Computed values

| crystal | symmetry | system | theory | remark | ⁷Li isotropic hyperfine coupling constant [MHz] | lithium-7 axial hyperfine parameter (A∥ − a_iso)/2 [MHz] | CQ(⁷Li) [MHz] | site spin magnetisation (Voronoi-cell integration) [electrons] |
|---|---|---|---|---|---|---|---|---|
| wurtzite AlN | P63mc | Li on Al's site next to Sc on Al's site, charge -1, spin 1/2, about Cs symmetry, nucleus: Li with 4 N at 1.95 to 2.29 Å, part of the defect, 2.29 Å from the atom with the most spin | DD-PBE0 on HSE06 geometries | - | -7.48 | 2.60 | -0.39 | 0.017 |
| wurtzite gallium nitride | - | silicon atom occupying a gallium lattice site next to a lithium atom occupying a gallium lattice site (Si_{Ga}–Li_{Ga}), charge +1, spin 1, about C1 symmetry, nucleus: Li with 4 N at 1.93 to 2.31 Å, part of the defect, 2.23 Å from the atom with the most spin | r2SCAN on HSE06 geometries | - | -8.03 | -1.21 | 0.38 | 0.048 |
| baddeleyite-type hafnium oxide | - | interstitial lithium next to a nitrogen atom occupying an oxygen lattice site (Li_{i}–N_{O}), charge -1, spin 1/2, on the O site with 4 Hf at a mean 2.20 Å, about C1 symmetry, nucleus: Li with 3 O at 1.81 to 2.03 Å, 1 N at 2.04 Å and 6 Hf at 2.51 to 2.81 Å, part of the defect, 2.8 Å from the atom with the most spin | r2SCAN on HSE06 geometries | this charge is never the stable one | 43.6 | 3.22 | -0.11 | 0.146 |